Simulation summary

Q: What does harmonic transition-state theory on r2SCAN+rVV10//rev-vdW-DF2 give for cleavage of hydrogen from surface-bound AlH2Br, with AlHBr and H both staying adsorbed, on Al3Ta(110) terminated by aluminum (remark: the same calculation in rev-vdW-DF2 missed its lab check on barriers)?
A: The log10 of the forward rate coefficient in s⁻¹ at 200 °C is 5.6, the log10 of the forward rate coefficient in s⁻¹ at 300 °C is 7.1, the log10 of the forward rate coefficient in s⁻¹ at 400 °C is 8.1 and the log10 of the reaction probability per incident gas molecule at 300 °C is 0.0.

Q: What does harmonic transition-state theory on RPBE//rev-vdW-DF2 give for the reaction Mo(CH2CHCH2)Cp(CO)2* → MoCp(CO)2* + CH2CHCH2* on Mo(110) precovered with 1.7 (Cp) per nm² (1.75 nm² cell) (remark: an adsorbed state may be short-lived; no saddle, as the path falls straight to the products; may be too fast, as any rise to the separated fragments isn't counted)?
A: The log10 of the forward rate coefficient in s⁻¹ at 200 °C is 12.1, the log10 of the forward rate coefficient in s⁻¹ at 300 °C is 12.3 and the log10 of the forward rate coefficient in s⁻¹ at 400 °C is 12.4.